{"formula": "TaZrC2", "sg": "No. 59", "case": "on the lattice of TaNbC2", "xc": "LDA", "density of electronic states g(E) within roughly 0.2 eV on either side of the Fermi level [states/eV per atom]": 0.270}
{"formula": "Nb2MoRu4Rh", "sg": "P4/mmm", "xc": "PBEsol", "density of electronic states g(E) within roughly 0.2 eV on either side of the Fermi level [states/eV per atom]": 1.059, "G_H [GPa]": 120.0, "isotropic Young's modulus in the Voigt–Reuss–Hill (VRH) scheme [GPa]": 315.2, "stiffness matrix element C11 [GPa]": 384.6, "stiffness matrix element C12 [GPa]": 228.0, "stiffness matrix element C13 [GPa]": 229.0}